clean Si(100)-p(2×2) buckled-dimer surface after addition of 3.4 HCl per nm², recoil ejection of SiCl from the surface, kick along the outward normal to the group SiCl as a whole, which has 3 Si-Si bonds to the surface and whose Si lies 1.95 Å below the highest atom, 1.18 nm² cell at 0 K, one trajectory after a recoil of 10.13 eV by r²SCAN molecular dynamics -> maximum restoring force on SiCl 4.95 eV/Å, SiCl displacement along the outward normal at peak force 1.18 angstrom, SiCl exit angle relative to the normal as it clears the surface 24 deg, lateral kinetic energy of SiCl as it clears the surface 0.14 eV, kinetic energy of the SiCl group about its centre of mass as it comes free 0.34 eV, slab KE as the SiCl fragment clears the surface 1.16 eV
amorphous In-Ga-Zn oxide (In:Ga:Zn = 4:1:1), In atom (with a share of the trapped electrons; neighbours O at 2.07, 2.10 and 2.19 Å; nearest metal In at 2.98 Å; 1.69 Å from the defect) at an O vacancy (charge 0; the missing O was bonded to 4 In; nearest metals In at 1.7 Å, In at 1.9 Å, In at 2.4 Å, In at 2.7 Å and In at 3.5 Å) by r2SCAN (remark: not checked against measurements; a learned potential made the glass; with the core hole its sign may differ) -> initial-state In 1s binding energy relative to the average for indium in the defect-free film 0.67 eV, initial-state contribution to the In 1s binding energy shift, referenced to the same atom with no defect present 0.71 eV
Ta in place of one Ru atom in the top plane of the Ru(10-10) surface by rev-vdW-DF2 (remark: this method missed its lab check on pure metals) -> substitution energy of Ta for Ru relative to bulk Ta and bulk Ru -1.06 eV, seg. energy (ref. like site at depth 4.6 Å, negative favors this site) -0.31 eV
gas-phase reaction InCl2(OPh) → InCl2 + OPh by CCSD(T)//PBE0-D3(BJ) (remark: not checked against measurements) -> BDE_298 223.2 kJ/mol
(010)-oriented β-Ga2O3 with a hydroxylated surface (5.8 terminal and 5.8 bridging OH/nm² before exchange) on which fluorine has displaced 5.8 OH/nm², reaction OH(surface) + HF(g) → F(surface) + H2O(g), 1.37 nm² cell by HSE06//r²SCAN+rVV10 (remark: not checked against measurements) -> mean differential reaction energy over the range from zero to this coverage -0.32 eV, average ΔE of reaction over the coverage range from 2.9 per nm² to the present coverage -0.21 eV
4H-SiC, cobalt interstitial defect (Co_i), net spin 2 μB at charge +1 and 1 μB at charge 0, in a metastable form at charge 0 by HSE06 (remark: one charge is never the lowest (negative U); a lower electronic state was found; the carrier changes its orbital on the way; one vibration describes it poorly; such barriers missed their lab check, and real ones can be far lower) -> Eb,n (classical, CC diagram, q = +1 before capture) 0.05 eV, non-radiative electron-capture barrier by Marcus theory, starting from charge state +1 0.02 eV, classical activation energy for hole capture at charge 0, from the CC diagram 2.50 eV, hole capture barrier from Marcus theory (initial charge state 0) 0.49 eV
gaseous Mg(OH)2⁻, doublet, anion of: dihydroxomagnesium by ωB97X-D3(BJ) -> q_Hirshfeld(Mg) -0.02 e, partial charge per OH ligand by Hirshfeld partitioning -0.49 e, net Hirshfeld spin population at the Mg site 0.87, ρ_spin per OH ligand (Hirshfeld) 0.07
bridged organosilica glass (SiCOH) with 25% CH2 and 75% O bridges (simulated as Si32C16O48H32), reaction Si-C + H2 → Si-H + H-C of one molecule with one Si-C bond, at one 1.87 Å bond picked for a low product, with the attacked Si bonded to 2 O and 2 C, and the leaving C to 2 H and 2 Si at angles of 107°, 111° and 116° to the bond by PBE0-D3(BJ) on r²SCAN+rVV10 geometries (remark: not checked against measurements; the glass is a bond-switching model) -> insertion energy of the intact molecule from the gas phase to a site beside the bond in the empty glass -0.15 eV
reaction Al(CH3CH(CH2)CH3)(EtCp)* → Al(EtCp)* + CH3CH(CH2)CH3* on Al/Ni-terminated NiAl(110) by r²SCAN+rVV10//rev-vdW-DF2 (remark: the same calculation in rev-vdW-DF2 missed its lab check) -> transition-state energy relative to the adsorbed reactant 0.31 eV
reaction AgCl(N2)(g) + e⁻ → AgCl⁻(g) + N2⁺(g) + e⁻ by B2GP-PLYP-D3(BJ)//ωB97X-D3(BJ) (remark: not checked against measurements) -> thermodynamic energy threshold E_thr at 0 K 14.61 eV
amorphous-phase InGaZnO4, 11 O atoms (those within 4 Å of the defect) at an O vacancy (charge +2; the missing O was bonded to 3 In and 1 Ga; nearest metals In at 2.2 Å, Ga at 2.2 Å, In at 2.4 Å, In at 2.9 Å and Zn at 3.5 Å) by r2SCAN (remark: not checked against measurements; a learned potential made the glass; without the cell's charged background, about 0.2 eV higher per unit of positive charge) -> mean initial-state ΔEB(O 1s) relative to the same atoms with no defect 0.14 eV
free-standing (100) slab of monoclinic (P21/c) ZrO2 with 6 cation layers, with 1 × (O replaced by NH) on each face per 28 Å² cell by r²SCAN+rVV10 (remark: not checked against measurements) -> average bond length in cation layer 1 from the surface (averaged over both surfaces) 2.105 angstrom, average bond length in cation layer 2 from the surface (averaged over both surfaces) 2.150 angstrom, average bond length in cation layer 3 from the surface (averaged over both surfaces) 2.144 angstrom
SiHF3 on Ni-terminated δ-Ni2Si(100), indexed with b < a < c by rev-vdW-DF2 (remark: this method missed its lab check on binding energies; some starts fell apart, so it may be short-lived) -> Gibbs free energy change on adsorption (harmonic) at 200 °C and 10 Pa 0.15 eV, Gibbs free energy change on adsorption (harmonic) at 300 °C and 10 Pa 0.40 eV, Gibbs free energy change on adsorption (harmonic) at 400 °C and 10 Pa 0.64 eV
SiMe2(NMe2)2 adsorbed on α-cristobalite SiO2(101) with 4.9 Si-CH3 per nm², coverage 0.61 per nm², intact by rev-vdW-DF2//r²SCAN+rVV10 (remark: not checked against measurements) -> adsorption energy E_ads (negative = exothermic) -0.43 eV
gas-phase reaction TeEt2 → TeHEt + C2H4 by transition-state theory on ωB97M(2)//PBE0-D3(BJ) (remark: not checked against measurements) -> log10 of the HPL rate constant k∞ in s⁻¹ at 200 °C -14.6, log10 of the HPL rate constant k∞ in s⁻¹ at 300 °C -9.6, log10 of the HPL rate constant k∞ in s⁻¹ at 400 °C -6.1
gas-phase reaction Si(CF3)4 → Si(CF3)3 + CF3 by a collision-limit estimate on ωB97M(2)//PBE0-D3(BJ) (remark: not checked against measurements) -> upper-bound log10 k(p→∞) at 200 °C, with k in s⁻¹ -18.2, upper-bound log10 k(p→∞) at 300 °C, with k in s⁻¹ -11.4, upper-bound log10 k(p→∞) at 400 °C, with k in s⁻¹ -6.7